First-principles data

## C10H8Br2F2Sb2Ni in P-1
DFT-LDA results
average DOS within approximately ±0.4 eV of the Fermi level: 0.206 states/eV per atom
largest on-site spin moment: 0.000 μB

## Ga2TeS in P4/mmm, at 3 GPa
DFT (PBEsol) results
volume: 20.4 Å3/atom

## Na2AgTlF6 in #146
SG4 results
CBM effective mass: 0.59 m_e

## Pt5Ag3 in #38, ε_biax = +1% in the (001) plane, all other strains zero
HSE06 hybrid DFT results
average DOS within approximately ±0.2 eV of the Fermi level: 0.584 states/eV per atom

## NiAuSn8 in #21, ε_biax = -3% in the (001) plane, all other strains zero
DFT (PBEsol) results
average DOS within approximately ±0.2 eV of the Fermi level: 0.368 states/eV per atom
direction-averaged in-plane stress σip (positive for tension): -5.955 GPa

## RbLiHgSe2 in #119
DFT-LDA results
CBM effective mass: 0.11 m_e

## Cu5RuAl6 in #65
r2SCAN meta-GGA results
crystallographic density Dx: 6.205 g/cm³
mean NN distance: 2.527 angstrom
lattice parameter a: 4.177 angstrom
unit cell dimension b: 12.64 angstrom
unit-cell edge length c: 5.885 angstrom
mean bond length between the Cu site and its 8 nearest neighbours: 2.563 angstrom

## CuIn2Bi in R3m, +1.2% biaxial strain in the (0001) plane
DFT (PBEsol) results
average DOS within approximately ±0.2 eV of the Fermi level: 0.439 states/eV per atom
average band velocity magnitude at EF: 9.102 10⁵ m/s
direction-averaged in-plane stress σip (positive for tension): 0.896 GPa